First-principles data

compound & space group & theory & calculated band gap [eV] \\
\hline
K$_3$P$_{11}$ & #155 & hybrid DFT (HSE06) & 2.56 \\